1. HfZrTi2N4 [P4/mmm], neutral N vacancy (next to 4 Hf and 2 Ti), 32-atom cell: PBEsol+DMFT largest screened d-shell local moment in the paramagnetic phase 0.151 μB, maximum equal-time d-shell moment 1.470 μB
2. MgYCuP2 [P3m1], (11-20) surface, 8.0 Å thick film: WC electron affinity χ 3.0 eV
3. MgTa3B8 [P6/mmm], Ag atom occupying a Mg lattice site (Ag(Mg)), 1 out of 4: r2SCAN+SOC N(E) within ~0.4 eV of EF 0.244 states/eV per atom
4. SrGa4O7 [C2/c], Sc atom occupying a Ga lattice site (Sc(Ga)) (site 2 of 2), 1 out of 8: HSE06 hybrid DFT substitutional energy -3.6 eV
5. Ga3AlSb4 [P-4m2], Cd atom occupying a Ga lattice site (Cd(Ga)) (site 1 of 2), 1 out of 12: r2SCAN+SOC substitutional energy 0.6 eV
6. tilasite (CaMgAsO4F), P atom occupying an O lattice site (P(O)) (3-fold site), P doping level: 6.25%: HSE06 hybrid DFT lattice parameter a 6.769 Å, lattice parameter b 9.045 Å, unit-cell edge length c 7.223 Å, mean dopant–nearest-neighbour distance 2.191 Å, ΔV/V (per-atom volumes) 4.239 %
7. PtS [P42/m], Hf atom occupying a Pt lattice site (Hf(Pt)) (site 1 of 3), 1 out of 16: r2SCAN meta-GGA computed largest spacing between adjacent energy levels near the Fermi level 0.341 eV, computed energy gap between occupied and unoccupied states 0.000 eV; vs experiment: undoped PtS (P42/mmc): optical gap = 0.8 eV (300 K, direct)
8. AgZnGaTe3 [Cm]: r2SCAN meta-GGA average volume per atom 30 Å³/atom
9. AgTeSe4 [P2/c], (110) surface, 11.9 Å film: HSE06 hybrid DFT E_vac − EF 5.2 eV
10. PtIn5 [I4/mcm], (110) surface, 3.5 Å thick film: r2SCAN meta-GGA E_vac − EF 4.0 eV
11. TlTaSe3 [Pnma], (001) surface, 14.7 Å thick film: HSE06 hybrid DFT surface energy per unit area 0.1 J m-2
12. Cr3Si-type Mo3Si, vanadium atom occupying a Si lattice site, 1 out of 8: r2SCAN meta-GGA lattice parameter a 4.896 Å, mean distance between the dopant and its 12 nearest neighbours 2.750 Å, ΔV/V (per-atom volumes) 0.652 %